DFT results

crystal  case  theory  remark  lower bound on the orders of magnitude by which uptake is faster on Co(0001) than on SiO₂ at 150 °C  lower bound on the orders of magnitude by which uptake is faster on Co(0001) than on SiO₂ at 250 °C  upper limit of the common logarithm of the uptake rate on Co(0001) divided by that on SiO₂, 150 °C  upper limit of the common logarithm of the uptake rate on Co(0001) divided by that on SiO₂, 250 °C
bare Co(0001) versus amorphous SiO2 with 4.1 OH per nm²  initial uptake of tricarbonyl(trimethylenemethane)ruthenium after the inhibitor (dimethylamino)trimethylsilane (100 Pa; a full layer wherever it stays), precursor at 10 Pa  transition-state theory on rev-vdW-DF2//r²SCAN+rVV10 (no better than guessing on published processes)  this method missed its lab check on sticking probabilities; first steps on ideal surfaces, not a film's selectivity; one patch of a glass that a learned potential made; the limits are for a further step that takes 1 s or no time; the reference surface relaxed to a lower form; the slab has a lower form; this approach missed its lab check on selectivity; uptake on Co(0001) is rough; uptake on SiO2 is rough  31.8  30.7  37.1  36.2